Simulation summary

[transition-state theory on rev-vdW-DF2//r²SCAN+rVV10] clean TiN (100) facet, reaction MoOCl4 → MoOCl3* + Cl* at a full inhibitor layer of butanal (bound by butanal → C4H7O* + ½ H2; 5.6 per nm²), less one molecule per cell,, 1.78 nm² cell, gas at 10 Pa (remark: not checked against measurements; from a constrained structure, not a true saddle; with estimated vibrations): log10 of the probability of reaction per gas-surface collision at 400 °C = -1.4
[transition-state theory with Eckart tunneling on ωB97M-V//ωB97X-D3(BJ)] ligand-exchange pathway from Si(CH3)4 + AlCl3 to SiCl(CH3)3 + Al(CH3)Cl2 in the gas phase (remark: not checked against measurements): common logarithm of the limiting high-pressure reaction probability per collision at 100 °C = -19.3, common logarithm of the limiting high-pressure reaction probability per collision at 200 °C = -16.3, common logarithm of the limiting high-pressure reaction probability per collision at 300 °C = -14.3, common logarithm of the limiting high-pressure reaction probability per collision at 400 °C = -12.9
[transition-state theory with Eckart tunneling on ωB97M-V//ωB97X-D3(BJ)] insertion reaction MoF6 + SiCl2 → Mo(SiCl2F)F5 in the gas phase (remark: this method missed its lab check on rates; may be far slower at low pressure): common logarithm of the limiting high-pressure reaction probability per collision at 100 °C = -9.9, common logarithm of the limiting high-pressure reaction probability per collision at 200 °C = -8.8, common logarithm of the limiting high-pressure reaction probability per collision at 300 °C = -8.1, common logarithm of the limiting high-pressure reaction probability per collision at 400 °C = -7.6
[transition-state theory with Eckart tunneling on ωB97M-V//ωB97X-D3(BJ)] the gas-phase reaction MoO2Br2 + HOSiH2OSiH2OH → MoO(OSiH2OSiH2OH)(OH)Br2, path: proton relay through the neighboring OH; second reactant: a molecular model of a pair of neighbouring silanols; surface modeled: silica (remark: not checked against measurements; the direct proton transfer may be lower): common logarithm of the limiting high-pressure reaction probability per collision at 100 °C = -13.9, common logarithm of the limiting high-pressure reaction probability per collision at 200 °C = -12.7, common logarithm of the limiting high-pressure reaction probability per collision at 300 °C = -11.8, common logarithm of the limiting high-pressure reaction probability per collision at 400 °C = -11.2
[transition-state theory on optB88-vdW//r²SCAN+rVV10] clean Mo(110) surface, reaction MoCl5 → MoCl5* (between the inhibitors) at a full inhibitor layer of 1-octanethiol (bound by OctSH → C8H17S* + ½ H2; 5.9 per nm²), less one molecule per cell,, 1.54 nm² cell, gas at 10 Pa (remark: not checked against measurements; each molecule is taken to wait as the bound ion; from a constrained structure, not a true saddle; the inhibitors move aside, over an unknown barrier; the reference layer relaxed to a lower form; the top may be a constrained point on the way into the layer; with estimated vibrations): log10 of the probability of reaction per gas-surface collision at 400 °C = -3.8
[transition-state theory on rev-vdW-DF2//r²SCAN+rVV10] clean Cu(111) surface, reaction [C4H9O3P]H* + MoCl5 → [C4H9O3P]MoCl4* + HCl at a full inhibitor layer of butylphosphonic acid (bound by BuPO3H2 → PC4H10O3* + ½ H2; 5.4 per nm²), 1.48 nm² cell, gas at 10 Pa (remark: not checked against measurements; from a constrained structure, not a true saddle; with estimated vibrations): log10 of the probability of reaction per gas-surface collision at 400 °C = -27.7
[transition-state theory on r²SCAN+rVV10] Ru(0001) surface covered by disordered RuO2 with 3.8 OH/nm² (Ru native-oxide model), reaction [C4H9S]* + Ru(tmm)(CO)3 → [C4H9S]Ru(tmm)(CO)2* + CO (Ru(tmm)(CO)3 = tricarbonyl(trimethylenemethane)ruthenium) at a full inhibitor layer of butanethiol (bound by BuSH + OH* → C4H9S* + H2O; 3.8 per nm²), less one molecule per cell,, 1.57 nm² cell, gas at 10 Pa (remark: not checked against measurements; an unconfirmed saddle; its electronic state is in doubt; one patch of a glass that a learned potential made; the reference layer relaxed to a lower form; with estimated vibrations): log10 of the probability of reaction per gas-surface collision at 250 °C = -19.6
[transition-state theory with Eckart tunneling on ωB97M-V//ωB97X-D3(BJ) (ωB97X-V for some structures)] gas-phase oxidative addition MoCp(CO)(NO) + NH3 → MoH(NH2)Cp(CO)(NO) (remark: this method missed its lab check on rates; may be far slower at low pressure; the pair may be trapped as a complex): common logarithm of the limiting high-pressure reaction probability per collision at 100 °C = -6.7, common logarithm of the limiting high-pressure reaction probability per collision at 200 °C = -6.3, common logarithm of the limiting high-pressure reaction probability per collision at 300 °C = -6.0, common logarithm of the limiting high-pressure reaction probability per collision at 400 °C = -5.7
[transition-state theory with Eckart tunneling on ωB97M-V//ωB97X-D3(BJ)] gas-phase ligand exchange MoH2Cp2 + Al(CH3)3 → MoH(CH3)Cp2 + AlH(CH3)2 (remark: not checked against measurements): common logarithm of the limiting high-pressure reaction probability per collision at 100 °C = -26.5, common logarithm of the limiting high-pressure reaction probability per collision at 200 °C = -22.3, common logarithm of the limiting high-pressure reaction probability per collision at 300 °C = -19.4, common logarithm of the limiting high-pressure reaction probability per collision at 400 °C = -17.4
[transition-state theory with Eckart tunneling on ωB97M-V//ωB97X-D3(BJ)] gas-phase reaction NH3 + Si(OCH3)(OSiH3)3 → CH3OH + Si(NH2)(OSiH3)3, second reactant: a molecular model of a methoxy group; surface modeled: silica (remark: not checked against measurements): common logarithm of the limiting high-pressure reaction probability per collision at 100 °C = -24.3, common logarithm of the limiting high-pressure reaction probability per collision at 200 °C = -20.4, common logarithm of the limiting high-pressure reaction probability per collision at 300 °C = -17.8, common logarithm of the limiting high-pressure reaction probability per collision at 400 °C = -16.0
[transition-state theory on optB88-vdW//r²SCAN+rVV10] amorphous MoO3 with 4.1 OH/nm² (model of the native oxide on Mo), reaction O-H* + Hf(OtBu)4 → O-Hf(OtBu)3* + tBuOH (Hf(OtBu)4 = tetrakis(tert-butoxo)hafnium), 1.46 nm² cell, gas at 10 Pa (remark: r2SCAN+rVV10 missed its lab check on sticking probabilities; an upper limit; no saddle was found; one patch of a glass that a learned potential made; with estimated vibrations): log10 of the probability of reaction per gas-surface collision at 250 °C = 0.0
[transition-state theory on optB88-vdW//r²SCAN+rVV10] amorphous HfO2 with 6.7 OH/nm², reaction O-H* + Hf(NMe2)4 → O-Hf(NMe2)3* + HNMe2 (Hf(NMe2)4 = tetrakis(dimethylamido)hafnium) at a full inhibitor layer of butanethiol (bound by BuSH + OH* → C4H9S* + H2O; 3.3 per nm²), 1.19 nm² cell, gas at 10 Pa (remark: not checked against measurements; no saddle was found; one patch of a glass that a learned potential made; the products lie above the transition state; with estimated vibrations): log10 of the probability of reaction per gas-surface collision at 250 °C = -4.9
[transition-state theory with Eckart tunneling on ωB97M-V//ωB97X-D3(BJ)] gas-phase abstraction reaction of GaF3 with CH3 to give GaF2 and CH3F: common logarithm of the limiting high-pressure reaction probability per collision at 100 °C = -18.6, common logarithm of the limiting high-pressure reaction probability per collision at 200 °C = -15.3, common logarithm of the limiting high-pressure reaction probability per collision at 300 °C = -13.2, common logarithm of the limiting high-pressure reaction probability per collision at 400 °C = -11.6
[transition-state theory with Eckart tunneling on ωB97M-V//ωB97X-D3(BJ)] reaction of Al(CH3)2Cl with SiHCl3 to form Al(SiCl3)(CH3)Cl and CH4 in the gas phase (remark: not checked against measurements): common logarithm of the limiting high-pressure reaction probability per collision at 100 °C = -24.9, common logarithm of the limiting high-pressure reaction probability per collision at 200 °C = -20.9, common logarithm of the limiting high-pressure reaction probability per collision at 300 °C = -18.2, common logarithm of the limiting high-pressure reaction probability per collision at 400 °C = -16.3
[transition-state theory on rev-vdW-DF2//r²SCAN+rVV10] a-Si2N2O with NH2, OH and NH surface densities of 1.7, 3.4 and 3.4 nm⁻², reaction O-H* + SiHCl3 → O-SiHCl2* + HCl, 1.18 nm² cell, gas at 10 Pa (remark: this method missed its lab check on sticking probabilities; its edge-sharing tetrahedra may be unusually reactive; one patch of a glass that a learned potential made; the slab has a lower form): log10 of the probability of reaction per gas-surface collision at 250 °C = -4.2
[transition-state theory with Eckart tunneling on ωB97M-V//ωB97X-D3(BJ)] reaction of GaF3 with Si2H6 to form Ga(SiH3)F2 and SiH3F in the gas phase (remark: not checked against measurements): common logarithm of the limiting high-pressure reaction probability per collision at 100 °C = -9.7, common logarithm of the limiting high-pressure reaction probability per collision at 200 °C = -8.7, common logarithm of the limiting high-pressure reaction probability per collision at 300 °C = -8.0, common logarithm of the limiting high-pressure reaction probability per collision at 400 °C = -7.5
[transition-state theory on HSE06-D3(BJ)//r²SCAN+rVV10] hydroxylated monoclinic ZrO2(-111) with 4.5 bridging OH nm⁻², reaction O-H* + HfCl4 → O-HfCl3* + HCl at a full inhibitor layer of aniline (bound by aniline + OH* → C6H6N* + H2O; 2.3 per nm²), 1.33 nm² cell, gas at 10 Pa (remark: not checked against measurements; an unconfirmed saddle; with estimated vibrations): log10 of the probability of reaction per gas-surface collision at 250 °C = 0.0
[transition-state theory on rev-vdW-DF2//r²SCAN+rVV10] bare W(110), reaction Mo(PhEt)2 → C16H19Mo* + H* (by C-H scission; Mo(PhEt)2 = bis(ethylbenzene)molybdenum) at a full inhibitor layer of bis(dimethylamino)dimethylsilane (bound by SiMe2(NMe2)2 → SiC4H12N* + C2H6N*; 1.3 per nm²), less one molecule per cell,, 1.48 nm² cell, gas at 10 Pa (remark: not checked against measurements; a structure isn't fully relaxed; with estimated vibrations): log10 of the probability of reaction per gas-surface collision at 250 °C = 0.0
[transition-state theory on rev-vdW-DF2//r²SCAN+rVV10] clean Ru(0001) surface, reaction Hf(NO3)4 → HfN4O11* + O* (in which further bonds part too), 1.01 nm² cell, gas at 10 Pa (remark: this method missed its lab check on sticking probabilities; an upper limit; no saddle was found): log10 of the probability of reaction per gas-surface collision at 250 °C = 0.0
[transition-state theory with Eckart tunneling on ωB97M-V//ωB97X-D3(BJ)] gas-phase reaction Si(CH3)2(N(CH3)2)2 + cyclo[NHSiH2NHSiH2] → Si(CH3)2(N(CH3)2)(NHSiH2NHSiH2N(CH3)2), second reactant: a molecular model of a silazane ring of two Si; surface modeled: silicon nitride (remark: not checked against measurements; a structure keeps a stray imaginary mode): common logarithm of the limiting high-pressure reaction probability per collision at 100 °C = -14.1, common logarithm of the limiting high-pressure reaction probability per collision at 200 °C = -12.8, common logarithm of the limiting high-pressure reaction probability per collision at 300 °C = -11.9, common logarithm of the limiting high-pressure reaction probability per collision at 400 °C = -11.2
[transition-state theory on rev-vdW-DF2//r²SCAN+rVV10] amorphous Si3N4 with 4.3 NH2 and 4.3 NH per nm², reaction N-H* + Ru(EtCp)(dmpd) → N-Ru(EtCp)* + Hdmpd (Ru(EtCp)(dmpd) = (2,4-dimethylpentadienyl)(ethylcyclopentadienyl)ruthenium) at a full inhibitor layer of acetylacetone (enol) (bound by Hacac + NH2* → C5H7O2* + NH3; 3.4 per nm²), less one molecule per cell,, 1.16 nm² cell, gas at 10 Pa (remark: not checked against measurements; a higher saddle may lie on the way; from a constrained structure, not a true saddle; its edge-sharing tetrahedra may be unusually reactive; one patch of a glass that a learned potential made; the constraint may raise the top; the slab has a lower form; with estimated vibrations): log10 of the probability of reaction per gas-surface collision at 250 °C = -27.0
[transition-state theory with Eckart tunneling on ωB97M-V//ωB97X-D3(BJ)] gas-phase oxidative addition Mo(CH2CHCH2)Cp(CO) + CH3CH2I → Mo(CH2CHCH2)(C2H5)CpI(CO) (remark: this method missed its lab check on rates; may be far slower at low pressure; backside and radical paths weren't searched): common logarithm of the limiting high-pressure reaction probability per collision at 100 °C = -16.8, common logarithm of the limiting high-pressure reaction probability per collision at 200 °C = -14.7, common logarithm of the limiting high-pressure reaction probability per collision at 300 °C = -13.2, common logarithm of the limiting high-pressure reaction probability per collision at 400 °C = -12.2
[transition-state theory with Eckart tunneling on ωB97M-V//ωB97X-D3(BJ)] gas-phase reaction RuO4 + Si(OOH)(OSiH3)3 → RuO3(OOSi(OSiH3)3)(OH), second reactant: a molecular model of a hydroperoxide; surface modeled: silica (remark: not checked against measurements): common logarithm of the limiting high-pressure reaction probability per collision at 100 °C = -20.1, common logarithm of the limiting high-pressure reaction probability per collision at 200 °C = -17.2, common logarithm of the limiting high-pressure reaction probability per collision at 300 °C = -15.3, common logarithm of the limiting high-pressure reaction probability per collision at 400 °C = -14.0
[transition-state theory with Eckart tunneling on ωB97M-V//ωB97X-D3(BJ)] gas-phase abstraction Cu(iPr-amd) + H → Cu(CH3CH(CH3)NC(CH3)NC(CH3)CH3) + H2, iPr-amd: N,N'-diisopropylacetamidinate (remark: not checked against measurements; in ωB97M-V at 300 °C it's limited by collisions, so only an upper bound; overstated, as the saddle lies below the reactants): common logarithm of the limiting high-pressure reaction probability per collision at 100 °C = 0.0, common logarithm of the limiting high-pressure reaction probability per collision at 200 °C = 0.0, common logarithm of the limiting high-pressure reaction probability per collision at 300 °C = 0.0, common logarithm of the limiting high-pressure reaction probability per collision at 400 °C = 0.0